We ran GW (G0W0 from PBE) on HfPtSe$_{4}$ [P2/m, monoclinic] and found that its calculated band gap is 0.6 eV.
When AgCdMg$_{2}$ [Fm$\bar{3}$m, cubic] (at 4 GPa) is calculated with GGA-PBEsol, the lowest optical phonon at the zone centre (negative if imaginary) is 92.45 cm⁻¹.
We ran GGA-PBE on Sr2TiHfO6 [P4/mmm] (remark: doubtful) and found that its mean distance from the Hf site to its 6 nearest neighbours is 2.064 Å.
When HfN$_{2}$Zr [P$\bar{6}$m2, hexagonal] is calculated with GGA-PBEsol (remark: doubtful), the mean Fermi velocity is 4.826 10⁵ m/s.